Computed values

monoclinic Co<sub>16</sub>SbO<sub>3</sub>(TeO<sub>3</sub>)<sub>7</sub>F<sub>16</sub> (space group Pm) / r2SCAN+U / net spin moment 0.02 μ_B/atom
double perovskite strontium magnesium molybdate (space group I4/m) / r²SCAN / net spin moment 0.00 μ_B/atom
trigonal CsPt<sub>3</sub>In<sub>5</sub>Ga (space group P-3m1) / r2SCAN+rVV10 / net spin moment 0.00 μ_B/atom
rhombohedral AcWN<sub>3</sub> (space group R3m) / r²SCAN / net spin moment 0.00 μ_B/atom
monoclinic ScS<sub>2</sub> (space group C2/m) / r²SCAN / net spin moment 0.00 μ_B/atom
Ta5Ni21Pt5Te10 (space group I-4) / r²SCAN / net spin moment 0.00 μ_B/atom
hexagonal vanadium arsenide (VAs) (space group P6<sub>3</sub>/mmc) / r2SCAN+rVV10 / net spin moment 0.00 μ_B/atom
monoclinic GeWO<sub>5</sub> (space group P2/c) / r2SCAN+U+rVV10 / net spin moment 0.00 μ_B/atom
NaMg2GaTe4 (space group C2/m) / r2SCAN+rVV10 / net spin moment 0.00 μ_B/atom
orthorhombic RaAgAuGeS<sub>4</sub> (space group P2<sub>1</sub>2<sub>1</sub>2) / r²SCAN / net spin moment 0.00 μ_B/atom
Mg4ZnSe5 (space group R3m) / r2SCAN+rVV10 / net spin moment 0.00 μ_B/atom
hexagonal MnW<sub>5</sub>Se<sub>12</sub> (space group P-62m) / r2SCAN+rVV10 (remark: the magnetic order is undecided) / net spin moment 0.06 μ_B/atom
alpha-germanium monosulfide / r²SCAN / net spin moment 0.00 μ_B/atom
monoclinic NaSiB<sub>3</sub>O<sub>7</sub> (space group P2<sub>1</sub>) / r2SCAN+rVV10 / net spin moment 0.00 μ_B/atom
orthorhombic Ni<sub>2</sub>Pd<sub>3</sub>Te<sub>5</sub>Se<sub>5</sub> (space group Pca2<sub>1</sub>) / r2SCAN+rVV10 / net spin moment 0.00 μ_B/atom
monoclinic BaRuP<sub>2</sub>O<sub>7</sub> (space group P2<sub>1</sub>/c) / r2SCAN+rVV10 / net spin moment 0.00 μ_B/atom